Calculated properties

cubic ZrPtIn (F-43m, No. 216) by r²SCAN => lattice constant a 6.410 Å
LiHfRhPb (F-43m) by HSE => lattice constant a 6.460 Å, density 12.21 g/cm³, mean distance to the nearest neighbour 2.797 Å, mean distance from Hf to its 8 nearest neighbours 2.797 Å
orthorhombic W4Ge3Si5 (Amm2, No. 38) by r²SCAN => lattice constant a 9.212 Å, lattice constant b 4.608 Å, lattice constant c 7.939 Å
rhombohedral Sc4S (R-3m, No. 166), P dopant on a S site, sublattice concentration 1/7 by r²SCAN => lattice constant a 3.443 Å, lattice constant c 33.55 Å, mean distance from the doped site to its 6 nearest neighbours 2.545 Å, change in volume per atom 0.607 %
triclinic CrVMoO7 (P-1, No. 2), Sn dopant on a Cr site, sublattice concentration 1/4 by HSE => lattice constant a 5.563 Å, lattice constant b 6.718 Å, lattice constant c 7.880 Å, mean distance from the doped site to its 6 nearest neighbours 2.042 Å, change in volume per atom 2.790 %
trigonal CoCu6Al3 (P3m1, No. 156), Li dopant on a Cu site (site 5 of 6), dopant: Li, 16.7% by r²SCAN => lattice constant a 2.670 Å, lattice constant c 20.75 Å, mean distance from the doped site to its 12 nearest neighbours 2.690 Å, change in volume per atom 2.662 %
trigonal Cs2LaLuS4 (P-3m1, No. 164) by r²SCAN => lattice constant a 4.164 Å, lattice constant c 16.14 Å
cubic Pt7Sb (Fm-3m, No. 225), In dopant on a Sb site, dopant: In, 25% by r²SCAN => lattice constant a 7.983 Å, mean distance from the doped site to its 12 nearest neighbours 2.821 Å, change in volume per atom -0.244 %
Ag2HfCl6, Pb dopant on an Ag site in a sheet, sublattice concentration 1/8 by r²SCAN => lattice constant a 6.829 Å, height between the outermost atoms 2.889 Å, mean distance from the doped site to its 6 nearest neighbours 2.883 Å, change in area per atom 3.019 %
rhombohedral CsMnCl3 (R3m, No. 160), Cu dopant on a Mn site (site 2 of 3), sublattice concentration 1/6 by GGA-PBEsol => lattice constant a 7.138 Å, lattice constant c 26.53 Å, mean distance from the doped site to its 6 nearest neighbours 2.474 Å, change in volume per atom -1.939 %
monoclinic Ag2In2SeTe3 (C2, No. 5), Sn dopant on an In site, sublattice concentration 1/8 by r²SCAN => lattice constant a 14.15 Å, lattice constant b 6.449 Å, lattice constant c 6.427 Å, mean distance from the doped site to its 4 nearest neighbours 2.869 Å, change in volume per atom 0.800 %
triclinic Hf3Zr3CN3 (P1, No. 1) by r²SCAN => lattice constant a 3.276 Å, lattice constant b 5.590 Å, lattice constant c 8.119 Å
L12 Ni3Sn (Pm-3m), Cu substituting for Ni, 1 in 24 by GGA-PBEsol => lattice constant a 3.682 Å, mean distance from the doped site to its 12 nearest neighbours 2.613 Å, change in volume per atom 0.326 %
delta-GaSe (P63mc), Bi substituting for Se (site 3 of 4), 1 in 24 by r2SCAN+D3(BJ) => lattice constant a 3.780 Å, lattice constant c 32.01 Å, mean distance from the doped site to its 3 nearest neighbours 2.655 Å, change in volume per atom 0.812 %
orthorhombic LaPtAuAl5 (Imm2, No. 44) by r²SCAN => lattice constant a 4.159 Å, lattice constant b 7.301 Å, lattice constant c 9.961 Å, density 7.311 g/cm³, mean distance to the nearest neighbour 2.579 Å, shortest distance between two atoms 2.397 Å
orthorhombic TiNb6Ga (Amm2, No. 38), Ta dopant on a Ti site, sublattice concentration 1/4 by r²SCAN => lattice constant a 3.380 Å, lattice constant b 9.085 Å, lattice constant c 9.163 Å, mean distance from the doped site to its 14 nearest neighbours 3.029 Å, change in volume per atom 0.236 %